Simulation summary

* orthorhombic AlMgGe [Pnma]: r2SCAN meta-GGA ε″ (interband, 3 eV) 30, ε″ (interband, 5 eV) 4.9
* cubic SnPdSe [P213]: r2SCAN meta-GGA ε″ (interband, 0.5 eV) 14, ε″ (interband, 0.75 eV) 14, ε″ (interband, 1 eV) 31, ε″ (interband, 1.25 eV) 36, ε″ (interband, 1.5 eV) 24, ε″ (interband, 2 eV) 24
* rhombohedral Al2ScY4 [R-3m]: r2SCAN meta-GGA ε″ (interband, 3 eV) 10, ε″ (interband, 5 eV) 5.2
* monoclinic In5Ag6Mg [C2/m]: r2SCAN meta-GGA ε″ (interband, 0.5 eV) 145, ε″ (interband, 0.75 eV) 58, ε″ (interband, 1 eV) 32, ε″ (interband, 1.25 eV) 21, ε″ (interband, 1.5 eV) 18, ε″ (interband, 2 eV) 13
* orthorhombic GaMg2Sr [Cmcm]: r2SCAN meta-GGA ε″ (interband, 0.5 eV) 28, ε″ (interband, 0.75 eV) 17, ε″ (interband, 1 eV) 16, ε″ (interband, 1.25 eV) 28, ε″ (interband, 1.5 eV) 32, ε″ (interband, 2 eV) 31
* tetragonal ordered NiGa0.5Al1.5 [P-4m2]: r2SCAN meta-GGA ε″ (interband, 3 eV) 16, ε″ (interband, 5 eV) 5.9
* orthorhombic Na3N [Pnma]: r2SCAN meta-GGA ε″ (interband, 0.5 eV) 7.0, ε″ (interband, 0.75 eV) 6.1, ε″ (interband, 1 eV) 5.7, ε″ (interband, 1.25 eV) 5.3, ε″ (interband, 1.5 eV) 5.1, ε″ (interband, 2 eV) 5.5
* tetragonal AlCo9V2 [P4/mmm]: r2SCAN meta-GGA ε″ (interband, 0.5 eV) 56, ε″ (interband, 0.75 eV) 49, ε″ (interband, 1 eV) 49, ε″ (interband, 1.25 eV) 53, ε″ (interband, 1.5 eV) 48, ε″ (interband, 2 eV) 38
* monoclinic PtPd4Ta2 [C2/m]: r2SCAN meta-GGA ε″ (interband, 3 eV) 26, ε″ (interband, 5 eV) 11
* orthorhombic SnRh8Ge2 [Immm]: r2SCAN meta-GGA ε″ (interband, 0.5 eV) 92, ε″ (interband, 0.75 eV) 70, ε″ (interband, 1 eV) 64, ε″ (interband, 1.25 eV) 46, ε″ (interband, 1.5 eV) 39, ε″ (interband, 2 eV) 28
* cubic GaAgSc2 [Fm-3m]: r2SCAN meta-GGA ε″ (interband, 0.5 eV) 69, ε″ (interband, 0.75 eV) 28, ε″ (interband, 1 eV) 19, ε″ (interband, 1.25 eV) 17, ε″ (interband, 1.5 eV) 19, ε″ (interband, 2 eV) 16
* cubic Pd4AgSe8 [F-43m]: r2SCAN meta-GGA ε″ (interband, 0.5 eV) 7.5, ε″ (interband, 0.75 eV) 4.9, ε″ (interband, 1 eV) 16, ε″ (interband, 1.25 eV) 26, ε″ (interband, 1.5 eV) 19, ε″ (interband, 2 eV) 21
* orthorhombic Ga4Au4Mg3 [Immm]: r2SCAN meta-GGA ε″ (interband, 0.5 eV) 102, ε″ (interband, 0.75 eV) 63, ε″ (interband, 1 eV) 44, ε″ (interband, 1.25 eV) 33, ε″ (interband, 1.5 eV) 27, ε″ (interband, 2 eV) 19
* monoclinic Ga5Zn2Sc4 [P2/m]: r2SCAN meta-GGA ε″ (interband, 0.5 eV) 94, ε″ (interband, 0.75 eV) 52, ε″ (interband, 1 eV) 29, ε″ (interband, 1.25 eV) 19, ε″ (interband, 1.5 eV) 17, ε″ (interband, 2 eV) 16
* orthorhombic Pd2ScGe [Cmcm]: r2SCAN meta-GGA ε″ (interband, 0.5 eV) 29, ε″ (interband, 0.75 eV) 46, ε″ (interband, 1 eV) 26, ε″ (interband, 1.25 eV) 24, ε″ (interband, 1.5 eV) 23, ε″ (interband, 2 eV) 18
* hexagonal PbCuTm [P63mc]: r2SCAN meta-GGA ε″ (interband, 0.5 eV) 2.8, ε″ (interband, 0.75 eV) 3.7, ε″ (interband, 1 eV) 18, ε″ (interband, 1.25 eV) 18, ε″ (interband, 1.5 eV) 15, ε″ (interband, 2 eV) 36
* monoclinic InIrLa [C2/m]: r2SCAN meta-GGA ε″ (interband, 3 eV) 12, ε″ (interband, 5 eV) 9.6
* tetragonal InMoZr2 [P4/mmm]: r2SCAN meta-GGA ε″ (interband, 3 eV) 25, ε″ (interband, 5 eV) 11
* orthorhombic CoTmGe2 [Cmcm]: r2SCAN meta-GGA ε″ (interband, 3 eV) 13, ε″ (interband, 5 eV) 11
* monoclinic Pt2Sr2Si [C2/c]: r2SCAN meta-GGA ε″ (interband, 3 eV) 8.2, ε″ (interband, 5 eV) 6.9
* orthorhombic Ir3Li [Imm2]: r2SCAN meta-GGA ε″ (interband, 3 eV) 23, ε″ (interband, 5 eV) 7.6
* orthorhombic ordered Mg1.5Zn1.5Ga4 [Immm]: r2SCAN meta-GGA ε″ (interband, 3 eV) 16, ε″ (interband, 5 eV) 2.7
* orthorhombic ordered Hf0.5Zr0.5Ge [Pmc21]: r2SCAN meta-GGA ε″ (interband, 0.5 eV) 73, ε″ (interband, 0.75 eV) 56, ε″ (interband, 1 eV) 36, ε″ (interband, 1.25 eV) 32, ε″ (interband, 1.5 eV) 25, ε″ (interband, 2 eV) 19
* tetragonal ordered Pd3In0.75Al0.25 [P4/mmm]: r2SCAN meta-GGA ε″ (interband, 3 eV) 11, ε″ (interband, 5 eV) 5.4